Calculated properties

Crystal, Symmetry, Case, Functional, Remark, Result, experimental value
Mg2PtSi (magnesium platinum silicide), P6_3/mmc, "Fe on the Pt site, substituted fraction x = 1/8", PBE, -, electronic density of states near the Fermi level (within about 0.4 eV) 0.192 states/eV per atom, -
Sn2CdSeTe2, P3m1, -, r2SCAN, -, cell parameter a 4.366 Å; unit cell dimension c 10.64 Å, -
chalcopyrite CdGeAs2, I-42d, -, HSE06+D3(BJ), -, theoretical E_gap 0.51 eV, band gap 0.54 eV (298 K)
BaZnAsF, P4/nmm, "neutral Zn vacancy, periodic cell with 32 atoms", r2SCAN, "doubtful: the moment doesn't fit the electron count, so bands are partly filled on this k-mesh", total spin moment per cell 0.665 μ_B; max. atomic spin moment m_s 0.085 μ_B, -
MnP-type RuP, -, "(100) facet, d_slab = 8.2 Å", PBEsol, -, electronic density of states near the Fermi level (within about 0.2 eV) 0.790 states/eV per atom, -
CoAu, P4/mmm, "(110) surface, 3.9 Å film", PET-OMat-S (machine-learned potential), -, E_surf 1.20 J/m^2, -
B20 PtAl, P213, "(110) surface, 10.4 Å film", MS2, -, electronic density of states near the Fermi level (within about 0.2 eV) 0.362 states/eV per atom, -
InGaAl2N4 (indium gallium aluminum nitride), I-4, "(100) facet, d_slab = 4.6 Å", PBE, -, avg. NN distance r_NN 1.837 Å; z_max − z_min of the slab's atomic positions 3.836 Å; min. internuclear distance 1.504 Å, -
MgIn2Sn, Cmmm, -, PBEsol, -, theoretical E_gap 0.00 eV, -
SnO2 (tin oxide), P3_121, "(0001) facet, d_slab = 6.3 Å", PBEsol, -, avg. NN distance r_NN 1.979 Å; z_max − z_min of the slab's atomic positions 3.184 Å; min. internuclear distance 1.930 Å, -
antifluorite Na2Te, -, "(110) facet, d_slab = 12.9 Å", revPBE+D3(BJ), -, ionization potential (IP) 4.52 eV, -
BiSb3Se2Te4, -, sheet, PBEsol, -, CBM depth below vacuum 4.44 eV, -